{"formula": "CaYPd4In2", "sg": "P-6m2", "xc": "MACE-MPA-0 (machine-learned potential)", "lowest zone-center optical phonon frequency (negative if imaginary) [1/cm]": 47.46}
{"formula": "CsKCd2SPo2", "sg": "Cm", "case": "+1.2% biaxial strain in the (001) plane", "xc": "DFT-PBEsol", "lowest zone-center optical phonon frequency (negative if imaginary) [1/cm]": 37.81}
{"formula": "K2Li2PtO4", "sg": "C2/m", "case": "+0.5% uniaxial strain along [001]", "xc": "MACE-MPA-0 (machine-learned potential)", "lowest zone-center optical phonon frequency (negative if imaginary) [1/cm]": 69.74}
{"formula": "ZnAl5", "sg": "P-1", "xc": "MACE-MPA-0 (machine-learned potential)", "remark": "doubtful", "lowest zone-center optical phonon frequency (negative if imaginary) [1/cm]": 77.38}
{"formula": "MoAu2Cu", "sg": "P4/mmm", "xc": "DFT-PBEsol", "lowest zone-center optical phonon frequency (negative if imaginary) [1/cm]": 80.30}
{"formula": "SrCu3O4", "sg": "Cmmm", "case": "-0.5% uniaxial strain along [010]", "xc": "MACE-MPA-0 (machine-learned potential)", "lowest zone-center optical phonon frequency (negative if imaginary) [1/cm]": 90.25}
{"formula": "ZrCoZn", "sg": "Cmcm", "case": "-0.8% uniaxial strain along [001]", "xc": "MACE-MPA-0 (machine-learned potential)", "lowest zone-center optical phonon frequency (negative if imaginary) [1/cm]": 116.2}
{"formula": "Ag2ZnBr4", "sg": "I-4", "xc": "SevenNet-0 (machine-learned potential)", "lowest zone-center optical phonon frequency (negative if imaginary) [1/cm]": 22.55}